First-principles data

compound; symmetry; system; functional; remark; isotropic component of the aluminum-27 hyperfine interaction [MHz]; axial part b of the aluminum-27 hyperfine interaction (A∥ = A_iso + 2b) [MHz]
α-Al2O3; R-3c; N(O) center, charge +2, spin 1/2, about C1 symmetry, nucleus: Al with 5 O at 1.85 to 1.99 Å and 1 N at 1.96 Å, 1.96 Å from the atom with the most spin; r2SCAN on HSE06 geometries; the isotropic part lacks core polarization; -20.8; 0.39
wurtzite AlN; P6_3mc; Ge(N) center, charge 0, spin 1/2, about C1 symmetry, nucleus: Al with 4 N at 1.87 to 1.90 Å, 4.83 Å from the atom with the most spin; PBEsol on HSE06 geometries; "rough, as it's sensitive to the k-mesh; the isotropic part lacks core polarization"; 6.88; 1.89